Simulation summary

HSE06 predicts that a (001) slab of Nb₂VC₂ (ca. 11 Å thick, in the ordered crystal's own setting) has a calculated band gap Eg of 0.00 eV.
LDA gives the point defect Ge_C in Si₅C [P-4m2, No. 115] (site fraction 1/8) a DOS near EF (about ±0.4 eV) of 0.057 states/eV per atom.
PBEsol predicts that the neutral point defect Va_Eu in Eu₂H₃Cl [P-3m1, No. 164] (cell size N_atoms = 24) has a net spin magnetic moment per cell of 47 μ_B and a largest local spin magnetic moment μ_spin of 6.511 μ_B.
HSE12 predicts that the point defect Ca_Ba in BaAgBi [P6₃/mmc, No. 194] (site fraction 1/8) has a calculated energy gap between occupied and unoccupied states of 0.000 eV.